First-principles data

With DFT-HSE06, we obtain for N on O's site next to interstitial H in rutile GeO2 (space group P42/mnm) (charge +1, spin 1/2, about Cs symmetry, nucleus: Ge with 5 O at 1.87 to 1.89 Å and 1 N at 1.95 Å, 1.95 Å from the atom with the most spin) (remark: the isotropic part lacks core polarization) a smallest-magnitude principal value of the ⁷³Ge hyperfine tensor of 13.3 MHz, an intermediate-magnitude principal value of the ⁷³Ge hyperfine tensor of 13.3 MHz and a largest-magnitude principal value of the ⁷³Ge hyperfine tensor of 14.5 MHz.
Calculations on the vacancy-phosphorus pair (V_Si–P_Ge) in zinc blende Si0.5Ge0.5 (space group F-43m, cubic) (an ordered alloy, charge -2, spin 1/2, about Cs symmetry, nucleus: Ge with 3 Si at 2.42 to 2.47 Å, with the most spin, mean of 2 alike) with DFT-HSE06 (remark: the isotropic part lacks core polarization) yield a smallest-magnitude principal value of the ⁷³Ge hyperfine tensor of -206 MHz, an intermediate-magnitude principal value of the ⁷³Ge hyperfine tensor of -208 MHz and a largest-magnitude principal value of the ⁷³Ge hyperfine tensor of -231 MHz.